Calculated properties

Q: What does rev-vdW-DF2 give for OH adsorbed on Al/Cu-terminated η2-CuAl(001) (axes b < c < a)?
A: The shortest bond from adsorbate O to surface Al is 1.96 Å and the O-H bond length within the adsorbate is 0.98 Å.

Task: estimate the vdW-DF2 result for i-PrOH on clean Al(111) (molecular adsorption, coverage 0.91 nm⁻²).
Answer: shortest bond from adsorbate O to surface Al 2.10 Å

Task: estimate the rev-vdW-DF2 result for CH3O/D0_23-ZrAl3(110) (Al-terminated).
Answer: shortest bond from adsorbate O to surface Al 1.91 Å, C-H bond length within the adsorbate 1.10 Å and C-O bond length within the adsorbate 1.45 Å